First-principles data

Task: estimate the PBE0-D3(BJ)//ωB97X-D3(BJ) result for the electron-attachment-induced cleavage of vapor-phase WF₄Cl₂ into neutral WF₄Cl and the atomic chlorine anion (remark: not checked against measurements).
Answer: thermodynamic energy threshold E_thr at 0 K -0.56 eV

Task: estimate the r2SCAN meta-GGA result for an O atom (bonded to 2 Ga and 2 Zn; to 1 Ga and 2 Zn without the defect; 2.33 Å from the defect) at an O vacancy holding one H (charge +1; as H on metal; the missing O was bonded to 2 Ga and 2 Zn; nearest metals Zn at 1.6 Å, Zn at 2.2 Å, Ga at 2.3 Å, Ga at 2.6 Å and Ga at 3.5 Å) in a-InGaZnO₄ model prepared by cooling at 3 K/ps (remark: not checked against measurements; a learned potential made the glass; without the cell's charged background, about 0.2 eV higher per unit of positive charge; with the core hole its sign may differ).
Answer: initial-state O 1s core-level binding energy shift relative to the O average in the defect-free film 0.16 eV and change in the atom's initial-state O 1s binding energy on introducing the defect 0.51 eV